r2SCAN meta-GGA gives HfZr2Ti2O10 (#160) (at 5 GPa) a lattice constant a of 3.518 Å, a lattice constant c of 42.21 Å, a density of 6.791 g/cm³, a mean distance to the nearest neighbour of 2.087 Å, a shortest distance from Ti to its first shell of neighbours of 1.955 Å and a longest distance from Ti to its first shell of neighbours of 2.122 Å.

r2SCAN meta-GGA gives TaIr2 (Cmmm) (-3% uniaxial strain along [100]) a lattice constant a of 3.814 Å, a lattice constant b of 12.19 Å, a lattice constant c of 3.911 Å, a density of 20.66 g/cm³, a mean distance to the nearest neighbour of 2.716 Å and a shortest distance from Ir to its first shell of neighbours of 2.699 Å.

HSE06 hybrid DFT gives Cs2Cu2HfSe4 (#3) (C222 order with 50% unlike pairs) a lattice constant a of 5.989 Å, a lattice constant b of 5.823 Å, a lattice constant c of 8.031 Å, a density of 5.671 g/cm³ and a mean distance to the nearest neighbour of 2.775 Å.

DFT (PBEsol) gives Fe2Co2Ni5Au3 (#8) a lattice constant a of 7.240 Å, a lattice constant b of 7.460 Å, a lattice constant c of 5.748 Å, a density of 12.55 g/cm³, a mean distance to the nearest neighbour of 2.480 Å and a β of the conventional cell of 108.3 °.